DFT results

| Formula | Space group | Theory | Result | lab value |
|---|---|---|---|---|
| niobium triselenide (NbSe₃) | P2₁/m, monoclinic | GGA-PBEsol | Drude plasma frequency 1.7 eV; r.m.s. band velocity at the Fermi level 0.37 ×10⁶ m/s; DOS at EF summed over both spin channels 0.18 per eV per atom; EPC constant λ 0.46; transport electron-phonon coupling constant 0.74; energy below which phonons contribute 50% of the transport coupling constant λtr 11 meV | plasma energy 1.15 eV (along chain direction) |
| Tm2NiSn6 | Cmmm | r²SCAN | Drude plasma frequency 4.7 eV; r.m.s. band velocity at the Fermi level 0.81 ×10⁶ m/s; DOS at EF summed over both spin channels 0.30 per eV per atom; EPC constant λ 0.31; transport electron-phonon coupling constant 0.32; energy below which phonons contribute 50% of the transport coupling constant λtr 13 meV | - |
| fluorite-type PtSn₂ | - | r²SCAN | Drude plasma frequency 5.9 eV; r.m.s. band velocity at the Fermi level 1.00 ×10⁶ m/s; electron–phonon coupling-weighted log-average phonon energy ħω_log 9.3 meV; Allen–Dynes root-mean-square phonon frequency ω2 12 meV; Eliashberg function moment 2∫ω α²F(ω) dω 45 meV²; λ-weighted median phonon energy 9.0 meV | - |
| Be₂CaGe₂ | P4/nmm, tetragonal | r²SCAN | Drude plasma frequency 5.4 eV; r.m.s. band velocity at the Fermi level 1.16 ×10⁶ m/s; electron–phonon coupling-weighted log-average phonon energy ħω_log 24 meV; Allen–Dynes root-mean-square phonon frequency ω2 32 meV; Eliashberg function moment 2∫ω α²F(ω) dω 280 meV²; λ-weighted median phonon energy 20 meV | - |
| Ge₂Mo₃SiTi₃ | P-62m, hexagonal | r²SCAN | Drude plasma frequency 3.1 eV; r.m.s. band velocity at the Fermi level 0.26 ×10⁶ m/s; electron–phonon coupling-weighted log-average phonon energy ħω_log 19 meV; Allen–Dynes root-mean-square phonon frequency ω2 22 meV; Eliashberg function moment 2∫ω α²F(ω) dω 520 meV²; λ-weighted median phonon energy 20 meV | - |
| C₃HfTa₂ | Immm, orthorhombic | PBEsol + spin-orbit coupling | Drude plasma frequency 6.7 eV; r.m.s. band velocity at the Fermi level 0.83 ×10⁶ m/s; electron–phonon coupling-weighted log-average phonon energy ħω_log 27 meV; Allen–Dynes root-mean-square phonon frequency ω2 44 meV; Eliashberg function moment 2∫ω α²F(ω) dω 1200 meV²; λ-weighted median phonon energy 20 meV | - |
| BaIn₂Ir | Cmcm, orthorhombic | r²SCAN | Drude plasma frequency 3.7 eV; r.m.s. band velocity at the Fermi level 0.55 ×10⁶ m/s; DOS at EF summed over both spin channels 0.45 per eV per atom; EPC constant λ 0.42; transport electron-phonon coupling constant 0.41; energy below which phonons contribute 50% of the transport coupling constant λtr 9.2 meV | - |
| Mg4IrCu | I422 | PBEsol + spin-orbit coupling | plasma energy ħω_p along a 2.4 eV; plasma frequency ωp along c 2.6 eV | - |
| antiperovskite PPt₃Sr | - | r²SCAN | plasma energy ħω_p along a 3.5 eV; plasma frequency ωp along c 4.1 eV | - |
| MoRhTa₂ | Fm-3m, cubic | r²SCAN | Drude plasma frequency 5.3 eV; r.m.s. band velocity at the Fermi level 0.46 ×10⁶ m/s; electron–phonon coupling-weighted log-average phonon energy ħω_log 15 meV; Allen–Dynes root-mean-square phonon frequency ω2 16 meV; Eliashberg function moment 2∫ω α²F(ω) dω 200 meV²; λ-weighted median phonon energy 14 meV | - |
| ordered HfAs₀.₅P₀.₅ | P6₃/mmc, hexagonal | r²SCAN | Drude plasma frequency 3.1 eV; r.m.s. band velocity at the Fermi level 0.57 ×10⁶ m/s; DOS at EF summed over both spin channels 0.22 per eV per atom; EPC constant λ 0.18; transport electron-phonon coupling constant 0.21; energy below which phonons contribute 50% of the transport coupling constant λtr 14 meV | - |
| Hf2Pd | I4/mmm | r²SCAN | plasma energy ħω_p along a 4.8 eV; plasma frequency ωp along c 4.6 eV | - |
| L12 Pt₃Zn | Pm-3m, cubic | r²SCAN | Drude plasma frequency 6.6 eV; r.m.s. band velocity at the Fermi level 0.51 ×10⁶ m/s; electron–phonon coupling-weighted log-average phonon energy ħω_log 11 meV; Allen–Dynes root-mean-square phonon frequency ω2 13 meV; Eliashberg function moment 2∫ω α²F(ω) dω 91 meV²; λ-weighted median phonon energy 12 meV | - |
| LaMgPt₄ | F-43m, cubic | PBEsol + spin-orbit coupling | Drude plasma frequency 3.7 eV; r.m.s. band velocity at the Fermi level 0.42 ×10⁶ m/s; DOS at EF summed over both spin channels 0.56 per eV per atom; EPC constant λ 0.53; transport electron-phonon coupling constant 0.55; energy below which phonons contribute 50% of the transport coupling constant λtr 7.6 meV | - |
| Cu₄Ge | I4/m, tetragonal | r²SCAN | Drude plasma frequency 7.2 eV; r.m.s. band velocity at the Fermi level 0.96 ×10⁶ m/s; DOS at EF summed over both spin channels 0.26 per eV per atom; EPC constant λ 0.29; transport electron-phonon coupling constant 0.31; energy below which phonons contribute 50% of the transport coupling constant λtr 15 meV | - |
| PPd₅Sn | P4/mmm, tetragonal | PBEsol + spin-orbit coupling | Drude plasma frequency 4.4 eV; r.m.s. band velocity at the Fermi level 0.53 ×10⁶ m/s; electron–phonon coupling-weighted log-average phonon energy ħω_log 13 meV; Allen–Dynes root-mean-square phonon frequency ω2 18 meV; Eliashberg function moment 2∫ω α²F(ω) dω 110 meV²; λ-weighted median phonon energy 13 meV | - |